Simulation summary

Task: estimate the r2SCAN+rVV10 result for a neutral Bi atom on Si's site in H-covered Si(001)-2×1, strained by +1.5% in its plane (surface cell area 2.44 nm²).
Answer: mean distance from bismuth in the sixth atomic layer to its bonded host neighbours 2.65 Å, mean bismuth–host bond length in the ninth atomic layer 2.65 Å and mean bismuth–host bond length in the top atomic layer without the H on that site 2.72 Å